SrCaCuO3 (space group No. 44) / r2SCAN+U / bulk elastic modulus 115 GPa
FeTiO3 (space group P-1), gap: own, wavelength: 589, thickness: 500 / r2SCAN+U with independent particles and r2SCAN+U's gap, where absorption reaches 1 per μm (remark: by direct transitions alone, 0.07 eV above the indirect gap) / absorption onset (α = 1 μm⁻¹) 2.06 eV
Sr4MgIn3 (space group No. 229) / DFT (r2SCAN) / theoretical density 4.40 g/cm^3 / E_compound − E_competing phases 25 meV per atom / crystal binding energy relative to isolated atoms 2.45 eV atom⁻¹ / density of states at the Fermi level 0.33 per eV per atom
SrMgPd (space group No. 14) / DFT (r2SCAN) / volume 25.6 Å³ per atom
Cu2ZnIn2S5 (space group No. 20), temperature: 300 / hybrid DFT (HSE06) / largest principal value of the lattice thermal conductivity tensor at 300 K (HSE06, phonon BTE) 8.07 W m⁻¹ K⁻¹ / mean phonon thermal conductivity κ_ph at 300 K for isotopically pure material (Boltzmann transport, HSE06) 7.69 W m⁻¹ K⁻¹ / 4ph share of the total scattering rate of heat-carrying phonons at 300 K (HSE06 phonon BTE) 18.6 % / Λ at κ_cum/κ_L = 0.5 (HSE06 phonon BTE, 300 K) 212.5 nm / lattice thermal conductivity κ_a at 300 K (Boltzmann transport, HSE06 hybrid functional) 7.73 W m⁻¹ K⁻¹ / lattice thermal conductivity along the b axis at 300 K from the Boltzmann transport equation with HSE06 7.16 W m⁻¹ K⁻¹
Fe6CoSi (space group No. 166) / DFT (r2SCAN) / maximum magnetic moment on an individual atom 2.88 μ_B / magnetic polarization J 2.19 T / abs(P(E_F)) 40 % / energy advantage of parallel spin alignment over the best alternative arrangement 44 meV per magnetic atom
BaHCl (space group P4/nmm) / Boltzmann equation in r2SCAN / proportion of the phonon thermal conductivity due to interband tunnelling at 300 K in r2SCAN 2.49 % / κ_L anisotropy (max/min) at 300 K from the r²SCAN phonon BTE 1.63 / 300 K lattice thermal conductivity (LTC) in the lowest-κ direction from r2SCAN Boltzmann transport calculations 2.52 W m⁻¹ K⁻¹ / r2SCAN average phonon linewidth-to-frequency ratio at 300 K 2.5 % / lattice thermal conductivity (κ_xx + κ_yy + κ_zz)/3 at 300 K (r2SCAN, BTE) 3.59 W m⁻¹ K⁻¹
CrSnAsO6 (space group No. 163) / r2SCAN+U / elastic shear modulus 127 GPa / Young's modulus of elasticity 320 GPa